Calculated properties

Ga5AlN6 (gallium aluminum nitride) in P3m1, -2.4% biaxial strain parallel to (0001) by MACE-MPA-0 (machine-learned potential) → E_strained − E_unstrained 17.18 meV/atom, average in-plane stress (tensile positive) -10.42 GPa